DFT results

rev-vdW-DF2 run on Co(CH2CHCH2) adsorbed on Si-terminated CoSi2(111) precovered with 16.1 Si per nm², 1.12 nm² cell finished: shortest adsorbate-to-substrate Co–Si bond distance = 2.17 Å, max. Co-C bond length (adsorbate) = 2.10 Å, intramolecular C–H bond length of the adsorbed species = 1.09 Å, C–C bond length in the adsorbate = 1.42 Å